formula, space group, method, remark, mixing energy relative to BiSbSTe2 and BiSbSSe2 in the C2/m structure [meV atom⁻¹]
Bi2Sb2S2TeSe3, Cm, LDA, doubtful: it includes the strain energy of another functional's geometry, -8.748